First-principles data

amorphous Ga61Si24In8Zn7 oxide; r²SCAN+rVV10 (remark: a learned potential made the glass; this method failed its lab check; its conductivities tend to be low); Allen–Feldman thermal conductivity κ_AF at 300 K: 0.703 W/m-K; thermal diffusivity (300 K): 0.304 mm²/s
amorphous Si56C44 at 2.342 g/cm³; r²SCAN+rVV10 (remark: a learned potential made the glass; this method failed its lab check; its conductivities tend to be low); Allen–Feldman thermal conductivity κ_AF at 300 K: 0.922 W/m-K; thermal diffusivity (300 K): 0.512 mm²/s
non-crystalline Si0.66Ba0.18Al0.16O0.55N0.79; r²SCAN+rVV10 (remark: a learned potential made the glass; this method failed its lab check; its conductivities tend to be low); Allen–Feldman thermal conductivity κ_AF at 300 K: 0.833 W/m-K; thermal diffusivity (300 K): 0.439 mm²/s
amorphous In47Zn30Ga23 oxide; r²SCAN+rVV10 (remark: a learned potential made the glass; this method failed its lab check; its conductivities tend to be low); Allen–Feldman thermal conductivity κ_AF at 300 K: 0.781 W/m-K; thermal diffusivity (300 K): 0.303 mm²/s
non-crystalline B6C50H14Si30 (ρ = 2.181 g/cm³); r²SCAN+rVV10 (remark: a learned potential made the glass; this method failed its lab check; its conductivities tend to be low); Allen–Feldman thermal conductivity κ_AF at 300 K: 0.931 W/m-K; thermal diffusivity (300 K): 0.515 mm²/s
non-crystalline Sb53Te22Se7S18 (at.%); r²SCAN+rVV10 (remark: a learned potential made the glass; this method failed its lab check; its conductivities tend to be low); Allen–Feldman thermal conductivity κ_AF at 300 K: 0.164 W/m-K; thermal diffusivity (300 K): 0.129 mm²/s
non-crystalline SiO2–P2O5–ZrO2 (76.8 mol% SiO2, 8.1 mol% P2O5, 15.1 mol% ZrO2); r²SCAN+rVV10 (remark: a learned potential made the glass; this method failed its lab check; its conductivities tend to be low); Allen–Feldman thermal conductivity κ_AF at 300 K: 0.800 W/m-K; thermal diffusivity (300 K): 0.452 mm²/s
amorphous Si84Zr16 oxynitride with 57% N; r²SCAN+rVV10 (remark: a learned potential made the glass; this method failed its lab check; its conductivities tend to be low); Allen–Feldman thermal conductivity κ_AF at 300 K: 1.00 W/m-K; thermal diffusivity (300 K): 0.500 mm²/s
amorphous Ge22Sn12Te66; r²SCAN+rVV10 (remark: a learned potential made the glass; this method failed its lab check; its conductivities tend to be low); Allen–Feldman thermal conductivity κ_AF at 300 K: 0.149 W/m-K; thermal diffusivity (300 K): 0.124 mm²/s
amorphous Hf76Zr17Y7 oxynitride with 47% N; r²SCAN+rVV10 (remark: a learned potential made the glass; this method failed its lab check; its conductivities tend to be low); Allen–Feldman thermal conductivity κ_AF at 300 K: 0.815 W/m-K; thermal diffusivity (300 K): 0.337 mm²/s
amorphous In43Ga37Al13Zn7 oxide; r²SCAN+rVV10 (remark: a learned potential made the glass; this method failed its lab check; its conductivities tend to be low); Allen–Feldman thermal conductivity κ_AF at 300 K: 0.780 W/m-K; thermal diffusivity (300 K): 0.308 mm²/s
non-crystalline Si21Sb13Te66 (at.%); r²SCAN+rVV10 (remark: a learned potential made the glass; this method failed its lab check; its conductivities tend to be low); Allen–Feldman thermal conductivity κ_AF at 300 K: 0.120 W/m-K; thermal diffusivity (300 K): 0.110 mm²/s